{"formula": "NbW2Mo2", "sg": "Fmm2", "case": "(010)-oriented surface, 6.7 Å film", "xc": "PET-OMat-S (machine-learned potential)", "surface energy σ [J m-2]": 2.89}
{"formula": "AlCu", "sg": "C2/m", "case": "(001)-oriented surface, 4.3 Å film", "xc": "DFT (PBE)", "surface energy σ [J m-2]": 1.13}
{"formula": "Bi2O2Se", "sg": "I4/mmm", "case": "(100) surface, 7.7 Å film", "xc": "r2SCAN meta-GGA", "remark": "doubtful: it includes the strain energy of another functional's geometry", "surface energy σ [J m-2]": 0.56}
{"formula": "Zr2VCoH6", "sg": "Amm2", "case": "(010)-oriented surface, 3.6 Å film", "xc": "MACE-MPA-0 (machine-learned potential)", "surface energy σ [J m-2]": 1.38}
{"formula": "NbSi2C3", "sg": "P3m1", "case": "(11-20)-oriented surface, 7.9 Å film", "xc": "MACE-MPA-0 (machine-learned potential)", "surface energy σ [J m-2]": 2.01}
{"formula": "zinc-blende CuCl", "sg": "F-43m", "case": "(110) surface, 17.3 Å film", "xc": "DFT (PBE)", "remark": "doubtful: the cells may differ in a second way, such as a distortion that only some of them made, so their differences needn't come from the stated change", "surface energy σ [J m-2]": -0.27}
{"formula": "KNbS2", "sg": "P63/mmc", "case": "(11-20)-oriented surface, 5.1 Å film", "xc": "DFT (PBE)", "remark": "doubtful: it includes the strain energy of another functional's geometry", "surface energy σ [J m-2]": 0.85}
{"formula": "CdZn2SSe2", "sg": "P3m1", "case": "(11-20) surface, 4.0 Å film", "xc": "SevenNet-l3i5 (machine-learned potential)", "surface energy σ [J m-2]": 0.27}
{"formula": "YTh3", "sg": "Pm-3m", "case": "(111) surface, 11.5 Å film", "xc": "r2SCAN+D3(BJ)", "surface energy σ [J m-2]": 1.19}
{"formula": "CdHgSSe", "sg": "R3m", "case": "(11-20) surface, 6.5 Å film", "xc": "PET-OMAD-S (machine-learned potential)", "surface energy σ [J m-2]": 0.31}
{"formula": "Ga2AlP3", "sg": "Imm2", "case": "(100)-oriented surface, 7.7 Å film", "xc": "DFT (PBEsol)", "surface energy σ [J m-2]": 0.91}
{"formula": "AlBN2", "sg": "P3m1", "case": "(11-20)-oriented surface, 5.7 Å film", "xc": "vdW-DF-cx", "remark": "doubtful: it includes the strain energy of another functional's geometry", "surface energy σ [J m-2]": 0.97}
{"formula": "CdO", "sg": "F-43m", "case": "(110) surface, 10.9 Å film", "xc": "PBE+D3", "remark": "doubtful: it includes the strain energy of another functional's geometry", "surface energy σ [J m-2]": 0.95, "lab value": "CdO (Fm-3m): mean surface energy = 0.5 J/m² (rough surface enthalpy from heat of dissolution of powder, heat of solution calorimetry)"}
{"formula": "Sc3AlN4", "sg": "R-3m", "case": "(11-20) surface, 6.3 Å film", "xc": "r2SCAN meta-GGA", "remark": "doubtful: it includes the strain energy of another functional's geometry", "surface energy σ [J m-2]": 2.61}
{"formula": "MoPt2-type VPt2", "case": "(001)-oriented surface, 8.4 Å film", "xc": "r2SCAN meta-GGA", "remark": "doubtful: it includes the strain energy of another functional's geometry", "surface energy σ [J m-2]": 2.44}
{"formula": "Zr2CO", "sg": "P4/mmm", "case": "(110)-oriented surface, 4.6 Å film", "xc": "SevenNet-l3i5 (machine-learned potential)", "surface energy σ [J m-2]": 1.11}
{"formula": "AgCuNiSn", "sg": "F-43m", "case": "(110) surface, 4.4 Å film", "xc": "DFT (PBE)", "surface energy σ [J m-2]": 0.80}
{"formula": "In2GaP3", "sg": "I-4m2", "case": "(100)-oriented surface, 6.1 Å film", "xc": "RPBE", "remark": "doubtful: it includes the strain energy of another functional's geometry", "surface energy σ [J m-2]": 0.55}
{"formula": "GaAl2P3", "sg": "P3m1", "case": "(11-20) surface, 7.7 Å film", "xc": "PET-OMat-S (machine-learned potential)", "surface energy σ [J m-2]": 0.84}
{"formula": "InAlN2", "sg": "R3m", "case": "(11-20)-oriented surface, 6.7 Å film", "xc": "MACE-MPA-0 (machine-learned potential)", "surface energy σ [J m-2]": 1.34}
{"formula": "ZrLiSiAs", "sg": "P4/nmm", "case": "(100)-oriented surface, 3.6 Å film", "xc": "MACE-MPA-0 (machine-learned potential)", "surface energy σ [J m-2]": 1.24}
{"formula": "rutile MoO2", "sg": "P42/mnm", "case": "(001) surface, 4.0 Å film", "xc": "r2SCAN meta-GGA", "remark": "doubtful: it includes the strain energy of another functional's geometry", "surface energy σ [J m-2]": 1.65}
{"formula": "SnO2", "sg": "P3221", "case": "(0001)-oriented surface, 8.5 Å film", "xc": "DFT-LDA", "surface energy σ [J m-2]": 0.85}
{"formula": "orthorhombic MnP", "case": "(001)-oriented surface, 8.8 Å film", "xc": "PET-OMat-S (machine-learned potential)", "surface energy σ [J m-2]": 1.86}
{"formula": "Ga3Al2P5", "sg": "R3m", "case": "(11-20)-oriented surface, 7.8 Å film", "xc": "SevenNet-l3i5 (machine-learned potential)", "surface energy σ [J m-2]": 0.78}
{"formula": "MoCu2Al", "sg": "P4/mmm", "case": "(110)-oriented surface, 7.9 Å film", "xc": "PET-OMAD-S (machine-learned potential)", "surface energy σ [J m-2]": 1.70}
{"formula": "CaMg2Bi2", "sg": "P-3m1", "case": "(11-20)-oriented surface, 9.5 Å film", "xc": "r2SCAN meta-GGA", "remark": "doubtful: it includes the strain energy of another functional's geometry", "surface energy σ [J m-2]": 0.61}
{"formula": "InGaZnO4", "sg": "R3m", "case": "(11-20) surface, 6.6 Å film", "xc": "revPBE+D3", "remark": "doubtful: it includes the strain energy of another functional's geometry", "surface energy σ [J m-2]": 1.36}
{"formula": "NiPt", "sg": "R-3m", "case": "(10-10) surface, 6.3 Å film", "xc": "DFT (PBE)", "surface energy σ [J m-2]": 1.91}
{"formula": "wurtzite-derived MgGeN2", "case": "(100)-oriented surface, 13.9 Å film", "xc": "PET-OMat-S (machine-learned potential)", "surface energy σ [J m-2]": 1.60}
{"formula": "rhombohedral GeTe", "case": "(11-20)-oriented surface, 8.5 Å film", "xc": "SevenNet-0 (machine-learned potential)", "surface energy σ [J m-2]": 0.25}
{"formula": "NiCuZn2", "sg": "Pmmm", "case": "(110)-oriented surface, 4.2 Å film", "xc": "r2SCAN meta-GGA", "remark": "doubtful: it includes the strain energy of another functional's geometry", "surface energy σ [J m-2]": 1.36}